{"compound": "the gas-phase dissociative electron attachment e⁻ + Ru(CO)3(PMe3) → Ru(CO)3⁻ + PMe3", "method": "PBE0-D3(BJ)//ωB97X-D3(BJ)", "remark": "not checked against measurements", "0 K thermochemical threshold energy [eV]": 0.42}
{"compound": "the reaction CHCC* → CH* + C2* on Si-terminated CoSi2(111)", "method": "RPBE//rev-vdW-DF2", "remark": "not checked against measurements", "ΔE_rxn (species adsorbed separately) [eV]": 0.93}
{"compound": "NH2/NH-terminated amorphous Si3N4 (4.3 NH2/nm², 4.3 NH/nm²)", "system": "reaction N-H* + RuCpEt(CO)2 → N-RuEt(CO)2* + CpH (RuCpEt(CO)2 = dicarbonyl(cyclopentadienyl)(ethyl)ruthenium) at a full inhibitor layer of acetylacetone (enol) (bound by Hacac + NH2* → C5H7O2* + NH3; 3.4 per nm²), less one molecule per cell,, cell footprint 1.16 nm², gas pressure set to 10 Pa", "method": "transition-state theory on HSE06-D3(BJ)//r²SCAN+rVV10", "remark": "not checked against measurements; an unconfirmed saddle; its edge-sharing tetrahedra may be unusually reactive; one patch of a glass that a learned potential made; the slab has a lower form; with estimated vibrations", "Arrhenius parameter E_a for the rate constant from the adsorbed state at 250 °C [eV]": 2.73, "base-10 logarithm of the unimolecular rate constant from the adsorbed state in s⁻¹ at 250 °C": -13.9, "log10 of the backward rate constant (s⁻¹) at 250 °C": 8.4, "log10 of the fraction of impinging molecules that react at 250 °C": -25.4}
{"compound": "Cu2O(100) with 5.6 bridging OH per nm² (a model of copper's native oxide)", "system": "reaction Ru(EtCp)2 → C14H17Ru* + H* (by C-H scission; Ru(EtCp)2 = bis(ethylcyclopentadienyl)ruthenium) at a full inhibitor layer of acetic acid (bound by AcOH + OH* → C2H3O2* + H2O; 5.6 per nm²), 1.43 nm² cell", "method": "HSE06-D3(BJ)//r²SCAN+rVV10", "remark": "not checked against measurements; a higher saddle may lie on the way; other bonds change too", "E_TS − E(separated reactants) [eV]": 3.14, "reaction barrier from the adsorbed state [eV]": 3.80, "increase in TS energy caused by the inhibitor, relative to the uninhibited surface, each at its best site [eV]": 2.70}